First-principles data

harmonic transition-state theory on optB88-vdW//rev-vdW-DF2 gives the reaction RhCl(CO)2* → Rh(CO)2* + Cl* on Rh(211) precovered with 7.5 CH3 per nm² (1.07 nm² cell) (remark: the same calculation in rev-vdW-DF2 missed its lab check on clean surfaces' barriers; the barrier may be too high, as the path starts above the reactants' lowest state; the saddle has no imaginary mode on a rigid slab; may be too fast, as any rise to the separated fragments isn't counted) a log10(reaction probability per collision from the gas) at 300 °C, site blocking by the layer ignored of 0.0.
TASK predicts that the oxygen vacancy with an added chlorine atom near the interface of monoclinic HfO$_{2}$(001) deposited on amorphous SiO$_{2}$ (at a depth of 0.2 Å in monoclinic HfO$_{2}$ from interface 1) (remark: one site in one model; a metastable level in HSE06; the defect moves or rebonds away from this site; includes a wider rearrangement of the stack; its depth differs with its charge; the same calculation in HSE06 missed its lab check) has a trap level E$_{t}$(+1/0) above E$_{V}$ of monoclinic HfO$_{2}$ of 4.46 eV and a trap level E$_{t}$(0/-1) above E$_{V}$ of monoclinic HfO$_{2}$ of 3.60 eV.
r²SCAN predicts that an In atom (bonded to 4 O and 2 H; to 5 O without the defect; 1.93 Å from the defect) at an O vacancy holding two H (charge 0; as two H on metals; the missing O was bonded to 3 In; nearest metals In at 2.1 Å, In at 2.2 Å, In at 2.2 Å, In at 3.0 Å and In at 3.4 Å) in amorphous In-Ga-Zn oxide (In:Ga:Zn = 4:1:1) (remark: not checked against measurements; a learned potential made the glass; with the core hole its sign may differ) has an initial-state chemical shift of the In 1s binding energy from its mean in the defect-free film of 0.35 eV and an initial-state ΔBE(In 1s) vs. the same atom without the defect of 0.32 eV.
r²SCAN on HSE06 geometries gives Sn on La's site in hexagonal La2O3 [P-3m1] (charge 0, spin 1/2, about C3v symmetry, nucleus: La with 7 O at 2.38 to 2.76 Å, 5.33 Å from the atom with the most spin, mean of 3 alike) (remark: this charge is never the stable one) a net spin within the atom's Voronoi cell of 0.000 electrons.
RPBE at r²SCAN's lattice predicts that the Al–N complex (Al$_\text{Zn}$–N$_\text{Te}$) in sphalerite zinc telluride (charge 0, C3v symmetry, local vibrational mode: the 3rd highest of 4 found about its light atoms) (remark: further local modes may be missing) has a harmonic vibrational frequency (64-site supercell, single k-point) of 294 1/cm.
HSE predicts that wurtzite GaN with Be on 4.17% of the cation sites and Si on 4.17% of the cation sites (stress-free, one quasi-random Ga44Be2Si2N48 cell) (remark: the same calculation in r2SCAN+rVV10 missed its lab check) has an in-plane optical dielectric constant (perpendicular to c) of 5.02 and an ε$_{∞}$ parallel to c of 5.16.
HSE gives C on Cd's site in Mg3CdTe4 [P-43m] (an ordered alloy) a r$_{min}$(C–Mg), charge state q = -2 of 2.19 Å and a C displacement from the ideal lattice site, charge state -2 of 2.22 Å.
collision-limit rate theory on PW6B95-D3(BJ)//ωB97X-D3(BJ) gives the reaction of Ni(OH)Cl with H$_{2}$O to form Ni(OH)$_{2}$ and HCl in the gas phase (remark: the same calculation in ωB97M-V missed its lab check on rates; no saddle was found, and the real rate may be far lower) a decadic logarithm of an upper limit on the reaction rate constant in cm³ per molecule per second at 100 °C in the high-pressure limit of -20.5, a decadic logarithm of an upper limit on the reaction rate constant in cm³ per molecule per second at 200 °C in the high-pressure limit of -18.2, a decadic logarithm of an upper limit on the reaction rate constant in cm³ per molecule per second at 300 °C in the high-pressure limit of -16.7 and a decadic logarithm of an upper limit on the reaction rate constant in cm³ per molecule per second at 400 °C in the high-pressure limit of -15.6.
rev-vdW-DF2 gives CO adsorbed on Ru/Si-terminated CsCl-type RuSi(110) precovered with 8.2 SiCl per nm² (in-plane cell area 0.97 nm²) (remark: the layer rearranges into a lower form than its reference; the search may have missed a lower arrangement of the layer; the layer is metastable) a shortest interfacial C–Ru bond, adsorbate C to surface Ru of 1.91 Å and an intramolecular C–O bond length of the adsorbed species of 1.16 Å.
binary-encounter-Bethe (BEB) theory on G0W0 levels//ωB97X-D3(BJ) gives gaseous Mo(vinyl)F5 (name: pentafluoro(vinyl)molybdenum) (remark: not checked against measurements) a total electron impact ionisation cross-section at 12 eV of 0.0541 Å², a total electron impact ionisation cross-section at 15 eV of 0.591 Å², a total electron impact ionisation cross-section at 20 eV of 2.99 Å², a total electron impact ionisation cross-section at 30 eV of 7.64 Å², a total electron impact ionisation cross-section at 50 eV of 12.3 Å² and a total electron impact ionisation cross-section at 70 eV of 14.1 Å².
r²SCAN predicts that Pd migration by the vacancy mechanism in Zr [P63/mmc] (on Zr's site, paired with a vacancy of Zr) has a Pd magnetic moment in the lowest-energy configuration of 0.01 μB, a defect relaxation volume in the ground state of -22.4 Å^3 and a closest Pd-Zr contact in the lowest-energy structure of 3.01 Å.
r²SCAN+rVV10 gives the reaction O-AlEt2* + N2H4 → O-AlEt(NHNH2)* + C2H6 (co-reactant's ligand exchange; following O-H* + AlEt3 → O-AlEt2* + C2H6; the grafted Al is bonded to one O and one OH of the surface) on α-cristobalite SiO$_{2}$(101) at a hydroxyl coverage of 4.9 nm⁻² (one OH per silanol Si) (in-plane supercell area of 1.63 nm²) a ZPE contribution to E$_{a}$ (from the adsorbed state) of -0.11 eV, a zero-point energy correction to the transition-state energy relative to the separated reactants of -0.06 eV and a ZPE(separated products) − ZPE(separated reactants) of 0.00 eV.